Simulation summary

| Formula | Case | Theory | Remark | Equilibrium defect charge for any Fermi-level position in the band gap of 4H-SiC [e] |
|---|---|---|---|---|
| an O vacancy with added 2 H near the interface of SiO2 on the polar faces of 4H-SiC | 0.7 Å into the amorphous SiO2 from interface 2, the C face, (000-1), of 4H-SiC against SiO2 | HISS | one site in one model; shallow levels aren't counted | 0.00 |